Computed values

* rhombohedral ordered Hf₀.₅Ti₀.₅N in R3̄m, face: (2 1 10): r2SCAN+rVV10 percentage of total facet area from the {2 1 10} form in the equilibrium morphology 6 %